Crystal & Symmetry & System & Theory & Remark & Result \\
\hline
I adatom on Al/Ir-terminated IrAl(110) at an initial Cl coverage of 7.8 nm⁻² & - & in-plane cell area 1.02 nm² & rev-vdW-DF2 & the layer rearranges into a higher form than its reference, and a lower one may exist & shortest bond from adsorbate I to surface Ir 2.80 Å; shortest bond from adsorbate I to surface Al 3.07 Å \\
Ga-Zn-O in the amorphous phase (Ga:Zn at. ratio 2:1) & - & O atom (bonded to 2 Ga and 1 Zn; 3.21 Å from the defect) at an O vacancy (charge 0; the missing O was bonded to 2 Ga and 1 Zn; nearest metals Ga at 1.4 Å, Ga at 1.6 Å, Zn at 2.4 Å, Ga at 3.1 Å and Ga at 3.3 Å) & LAK on r2SCAN geometries & such values missed their lab check; a learned potential made the glass & quadrupole coupling C_Q of ¹⁷O 3.80 MHz \\
2H-WSe$_{2}$ (P63/mmc) substitutionally doped with chlorine to 5.0×10²⁰ cm⁻³ (1.56% of the selenium sites) & - & layered bulk crystal, periodic neutral dopants, pristine r2SCAN+rVV10 cell, no SOC & r2SCAN on r2SCAN+rVV10 geometries & not checked against measurements & shift on doping of the lowest level into which the conduction band edge splits -0.071 eV; spectral weight of the lowest level into which the conduction band edge splits 67 %; shift on doping of the second-lowest level into which the conduction band edge splits -0.018 eV; spectral weight of the second-lowest level into which the conduction band edge splits 27 % \\
a-In–Ga–Zn–O with cation ratio In:Ga:Zn = 1:1:4 & - & Zn atom (bonded to 4 O; to 5 O without the defect; 2.37 Å from the defect) at an O vacancy with one H 3.8 Å away (charge -1; as H on metal; the missing O was bonded to 1 In, 1 Ga and 2 Zn; the metals nearest to the vacant site are Zn at 1.6 Å, In at 1.6 Å, Zn at 2.1 Å, Zn at 2.4 Å and Ga at 2.9 Å) & HSE06 on r2SCAN geometries & such values missed their lab check; a learned potential made the glass; it may ionize in a larger cell; metals trap two of the electrons, and in HSE06 such forms are almost never as stable as charge +1 & quadrupole coupling C_Q of ⁶⁷Zn 20.8 MHz \\
c-SrTiO$_{3}$:H (Pm-3m) with H_O on 4.17% of O sites, 2.1×10²¹ cm⁻³ & - & regularly spaced neutral dopants, constrained to the pristine r2SCAN cell & r²SCAN & not checked against measurements & change from spin-orbit coupling in the Fermi level's depth in the band (undoped host with as many electrons in rigid bands) 0.010 eV \\
Cd–Se bond cleavage in Cd(OH)(H$_{2}$O)$_{2}$-SeH (a cluster model of CdSe) by HF in aqueous solution & - & pathway with the entering group first bound to the metal, at 1 M etchant with 3 more explicit waters & ωB97M-V/SMD//B3LYP-D4 & this method missed its lab check; includes the metal's uptake of water; the metal may hold too few waters & electronic energy of the reactant complex relative to the separated reactants -107.6 kJ/mol; electronic energy of the first transition state relative to the separated reactants (Cd-F forms) -100.0 kJ/mol; electronic energy of the intermediate relative to the separated reactants (with the bond whole and a new group other than water on the metal) -113.4 kJ/mol; electronic energy of the second transition state relative to the separated reactants (Cd-O forms and Cd-Se breaks) -49.0 kJ/mol; electronic energy of the product complex relative to the separated reactants -60.2 kJ/mol \\
2H-MoS2 (P63/mmc) with Sb on 2.08% of the S sites (7.7×10²⁰ cm⁻³) & - & bulk layered crystal, periodic array of neutral dopants, at the undoped r2SCAN+rVV10 lattice, no spin-orbit coupling & TASK on r2SCAN+rVV10 geometries & not checked against measurements & Fermi level below the valence band edge (undoped host with as many holes in rigid bands) 0.400 eV; density of states at the Fermi level (undoped host with as many holes in rigid bands) 3.2e+21 per eV per cm³ \\
RC for the gas-phase protolysis ZnCl$_{2}$ + CH$_{3}$CH(CH$_{3}$)OH → Zn(CH$_{3}$CH(CH$_{3}$)O)Cl + HCl & - & spin singlet & PW6B95-D3(BJ)//ωB97X-D3(BJ) & not checked against measurements & enthalpy at 298 K relative to the separated reactants -74.5 kJ/mol \\
hydroxylated α-cristobalite SiO$_{2}$(101) (single silanols, 4.9 OH/nm²) & - & reaction O-H* + ZrCp(NMe2)3 → O-Zr(NMe2)3* + CpH (first ligand exchange), in-plane supercell area of 1.63 nm² & RPBE//r2SCAN+rVV10 & r2SCAN+rVV10 missed its lab check on barriers; a barrierless path may exist; a higher saddle may lie on the way; includes a rearrangement after desorption & overall barrier (largest rise from any state to a later one, desorption included) 1.52 eV \\
HfS2 (P-3m1) with Ta on 11.1% of the Hf sites (1.7×10²¹ cm⁻³) & - & bulk layered crystal, periodic array of neutral dopants, at the undoped r2SCAN+rVV10 lattice, no spin-orbit coupling & r2SCAN on r2SCAN+rVV10 geometries & not checked against measurements & mean energy of the minority-spin Ta d level in the conduction band (above the valence band edge) 1.78 eV; bottom of the minority-spin Ta d level in the conduction band (above the valence band edge) 1.33 eV; top of the minority-spin Ta d level in the conduction band (above the valence band edge) 2.33 eV; filling of the minority-spin Ta d level in the conduction band 1.0 %; share on Ta of the minority-spin Ta d level in the conduction band 35 % \\
TiB$_{2}$ & P6/mmm, No. 191 & C bound to the B vacancy, nearest neighbors of C: 3 B & RPBE on rescaled r2SCAN geometries & not checked against measurements & binding energy of interstitial C to the vacancy (positive if they attract, without zero-point energy) 7.58 eV; binding energy of interstitial C to the vacancy (positive if they attract, with zero-point energy from r2SCAN) 7.62 eV \\
Si3Ge (P-4m2) with Te on 0.694% of the Si sites (2.5×10²⁰ cm⁻³) & - & ordered alloy, periodic array of neutral dopants, site beside 2 Si and 2 Ge, at the undoped r2SCAN lattice, site symmetry mm2, no spin-orbit coupling & LAK on r2SCAN geometries & not checked against measurements; another form is close in energy, and other methods may prefer it; its carriers are neither clearly free nor bound & magnetic moment per dopant 0.58 μB; magnetic moment on Te 0.01 μB; magnetic moment on Te's neighbors 0.16 μB \\
3-layer MoSe$_{2}$ nanosheet with AbA–BcB–CbC interlayer registry & - & site order: bottom to top, uppercase = anion & optB86b-vdW & not checked against measurements; sensitive to the choice of valence shells & interlayer binding energy (per interface) 25.14 meV/Å² \\
periclase (MgO) & - & copper-for-magnesium substitution, charge +1, spin 1, about Oh symmetry, nucleus: Cu with 6 O at 2.03 Å, part of the defect and with the most spin & HSE & not checked against measurements & quadrupole coupling eQVzz/h of ⁶³Cu 0.00 MHz \\
zinc-blende SiGe & F$\bar{4}$3m, No. 216 & niobium-for-silicon substitution, an ordered alloy, charge 0, spin 1/2, about D2d symmetry & HSE & - & net spin on all the Ge atoms 0.03 electrons; net spin on all the Nb atoms 0.91 electrons; net spin on all the Si atoms 0.06 electrons \\
HfZrO4 & Pc & La on Hf's site next to Ta on Hf's site, polar orthorhombic phase, Hf and Zr in alternate (001) planes, charge -2 & r²SCAN & such values missed their lab check; the ground state's spin is unsure & initial-state O 1s binding-energy shift from the perfect crystal (one atom 4.0 Å from the defect's centre, the higher in value of 2 sorts there) -0.27 eV; initial-state O 1s binding-energy shift from the perfect crystal (one atom 4.1 Å from the defect's centre) -0.51 eV \\
wurtzite ZnS with Ca on 8.33% of the cation sites & - & stress-free, one quasi-random Zn44Ca4S48 cell, single domain & GGA-PBEsol & not checked against measurements & piezoelectric constant d33 8.0 pm/V; piezoelectric constant d31 -3.4 pm/V; piezoelectric constant d15 -4.8 pm/V; piezoelectric constant d33,f of a clamped film (along c) 4.93 pm/V \\
H_i in low-density a-InGaZnO$_{4}$ (ρ = 4.75 g/cm³) & - & realization no. 4 of the 168-atom cell & HSE06 + transition-state theory with r2SCAN prefactors & a learned potential made the glass; the activation energy is too high, to judge by measurements & log10 of the defect's diffusivity in cm²/s (at 100 °C, Fermi level at the conduction band minimum, with trapping at charge -1) -16.1; log10 of the defect's diffusivity in cm²/s (at 200 °C, Fermi level at the conduction band minimum, with trapping at charge -1) -13.0; log10 of the defect's diffusivity in cm²/s (at 300 °C, Fermi level at the conduction band minimum, with trapping at charge -1) -11.0; log10 of the defect's diffusivity in cm²/s (at 400 °C, Fermi level at the conduction band minimum, with trapping at charge -1) -9.7 \\
4H-SiC & - & chlorine-for-carbon substitution adjacent to hydrogen in an interstitial position, C site with quasi-cubic stacking, spin magnetic moments of 1 μB in the +1 charge state and 0 μB in the 0 charge state, with the 0 state in a metastable atomic configuration & HISS & depends on the cell's size; such barriers missed their lab check, and real ones can be far lower & classical capture barrier from the configuration-coordinate curves (electron capture at charge +1) 0.03 eV; Marcus capture barrier (electron capture at charge +1) 0.00 eV \\
zinc-blende GaAs & F-43m & Si on Ga's site next to interstitial H, charge +1, spin 1/2, about C3v symmetry, nucleus: Ga with 4 As at 2.43 to 2.45 Å, 2.43 Å from the atom with the most spin, mean of 3 alike & HSE & this charge is never the stable one; the isotropic part lacks core polarization & principal ⁶⁹Ga hyperfine value (smallest in size) -39.5 MHz; principal ⁶⁹Ga hyperfine value (middle in size) -39.9 MHz; principal ⁶⁹Ga hyperfine value (largest in size) -43.9 MHz \\
Si vacancy with added H near the interface of pseudomorphic Si0.5Ge0.5 on Si(001) & - & in the silicon, 3.4 Å away from interface 1 & HISS & one site in one model; one charge is only metastable; the same calculation in HSE06 missed its lab check & transition level above valence band of Si0.5Ge0.5 (+1/0) -0.21 eV; transition level above valence band of Si0.5Ge0.5 (-1/-2) 0.89 eV \\
a-In–Ga–Zn–O with cation ratio In:Ga:Zn = 2:1:3 & - & O atom (bonded to 2 In and 2 Zn; 2.46 Å from the defect) at an O vacancy with one H 2.2 Å away (charge -1; as H on metal; the missing O was bonded to 1 Ga and 2 Zn; the metals nearest to the vacant site are In at 1.6 Å, In at 1.8 Å, Ga at 2.5 Å, Zn at 2.6 Å and Zn at 3.2 Å) & HSE06 on r2SCAN geometries & such values missed their lab check; a learned potential made the glass; the structure isn't a minimum in HSE06; metals trap two of the electrons, and in HSE06 such forms are almost never as stable as charge +1; includes a lasting rearrangement of the glass & quadrupole coupling C_Q of ¹⁷O 1.09 MHz \\
the reaction CH3N(CH2)CH3* → CH3N(CH2)CH2* + H* on Al-terminated NiAl(100) & - & - & harmonic transition-state theory on optB88-vdW//rev-vdW-DF2 & the same calculation in rev-vdW-DF2 missed its lab check on barriers & log10 of the forward rate constant in s⁻¹ (200 °C) 2.2; log10 of the forward rate constant in s⁻¹ (300 °C) 4.0; log10 of the forward rate constant in s⁻¹ (400 °C) 5.2; log10 of the backward rate constant in s⁻¹ (300 °C, per site at unit coverages) -3.1 \\
nitrogen diffusion along the (11$\bar{2}$3)[1$\bar{1}$00] symmetric tilt grain boundary in hexagonal close-packed ruthenium & - & - & r²SCAN & this method missed its lab check & migration barrier of the interstitial N (along [1-100]) 0.81 eV; migration barrier of the interstitial N (along [11-2-2]) 0.94 eV \\
the reaction Al(CH3)3* → Al(CH3)2* + CH3* on Al-terminated θ-CuAl2(001) precovered with 3.8 (Cp) per nm² & - & 1.83 nm² cell & r2SCAN+rVV10//rev-vdW-DF2 & the same calculation in rev-vdW-DF2 missed its lab check on clean surfaces' barriers; the surface itself rearranges; an adsorbed state may be short-lived; the barrier may be far too high, as the path may not begin at the reactant's lowest pose; the layer rearranges into a higher form than its reference, and a lower one may exist; the search may have missed a lower arrangement of the layer & reverse activation barrier from the separately adsorbed products 0.40 eV \\
rock-salt PbSe & Fm$\bar{3}$m, No. 225 & carbon in an interstitial position & r2SCAN+rVV10 & this charge state isn't settled & Bader charge of the C atom (defect charge 0) -0.89 e \\
In-Zn-O in the amorphous phase (In:Zn at. ratio 2:1) & - & In atom (bonded to 6 O; 3.93 Å from the defect) at an O vacancy holding two H (charge 0; as two H on metals; the missing O was bonded to 2 In and 2 Zn; nearest metals Zn at 2.1 Å, In at 2.3 Å, In at 2.5 Å, In at 3.0 Å and Zn at 3.3 Å) & r²SCAN & such values missed their lab check, which had only other elements; a learned potential made the glass; includes a lasting rearrangement of the glass & quadrupole coupling C_Q of ¹¹⁵In 136 MHz; field-gradient asymmetry η 0.84 \\
gas-phase dissociation WCl5(OSiMe3) → WCl5 + OSiMe3 & - & - & PBE0-D3(BJ)//ωB97X-D3(BJ) & not checked against measurements & bond dissociation energy at 0 K 3.50 eV \\
clean (110)-oriented In$_{0.5}$Ga$_{0.5}$As surface & - & F atom (bonded to Ga and In of the surface) of reacted NF3 (split into F2N (on As) and F (on Ga and In)), surface coverage 0.69 nm⁻² & HSE06 ΔSCF on r2SCAN+rVV10 geometries & not checked against measurements; the alloy is an ordered stand-in; other products may be lower & core-level F 1s binding-energy shift (relative to F bonded to N in gaseous NF3) -5.71 eV \\
Si & Fd$\bar{3}$m, No. 227 & K interstitial at the perfect 60° dislocation, Burgers vector 1/2⟨110⟩, line along ⟨110⟩, glide plane (111), core structure: glide set, with a 5/7 ring and its core atoms paired along the line, one defect per 15.4 Å of line & r²SCAN & not checked against measurements & transition level above the bulk valence band (+1/-1, in the bulk) 0.56 eV \\
gas-phase protolysis Rh(EtCp)(chd) + CH3OH → Rh(CH3O)(chd) + EtCpH & - & EtCpH: 1-ethylcyclopentadiene, chd: 1,3-cyclohexadiene & ωB97X-D3(BJ) & - & Rh-O distance (new bond in the first product) 1.89 Å; Rh-O Mayer bond order (new bond in the first product) 0.70; Hirshfeld charge on the Rh in the first product 0.37 e; H-C distance (new bond in the second product) 1.11 Å; H-C Mayer bond order (new bond in the second product) 0.92 \\
gaseous RhO2 & - & N$_{2}$ bath gas at 100 Pa, reactant at 10 Pa & unimolecular rate theory on CCSD(T)//PBE0-D3(BJ) & the same calculation in ωB97M-V missed its lab check on main-group rates; a large T1 diagnostic; the program warned about an electronic state & log10 of the total one-step unimolecular decomposition rate in s⁻¹ (100 °C) -45.7; log10 of the total one-step unimolecular decomposition rate in s⁻¹ (200 °C) -34.1; log10 of the total one-step unimolecular decomposition rate in s⁻¹ (300 °C) -26.5; log10 of the total one-step unimolecular decomposition rate in s⁻¹ (400 °C) -21.2 \\